DFT results

DFT (r2SCAN) run on substitutional B on a Si site at the C54 TiSi2(001)/Ta-terminated WC-type TaN(0001) coincidence interface, solute density one per 1.38 nm², 7:19 coincidence cell, 4.2° rotation, TaN strained by -1.2% and -1.8%, cell setting with a shortest and c longest (remark: not checked against measurements; an idealized interface, with no sites tried inside the TaN; the host has moments that may be an artifact; the conductor would break within itself first) finished: ΔE_seg (substitutional site in bulk TiSi2 → TaN fracture surface, < 0 if bound) = -1.22 eV